Zr5Sn3C [P63/mcm]
functional: DFT-r2SCAN
formation energy: -0.77 eV per atom